Calculated properties

According to r2SCAN+rVV10, BiCa₂LiO(101) surface (P4/mmm, tetragonal) has a surface energy per unit area of 0.8 J m-2. At the r2SCAN meta-GGA level, the (101) surface of MnFeB (Ima2) shows a surface energy per unit area of 2.4 J m-2. According to r2SCAN meta-GGA, Fe₇Mo₂Ti₄(022̄1) surface (R3̄m, rhombohedral) has a surface energy per unit area of 2.7 J m-2. According to r2SCAN+rVV10, SnHgK₂Te₄(110) surface (I4̄2m, tetragonal) has a surface energy per unit area of 0.3 J m-2.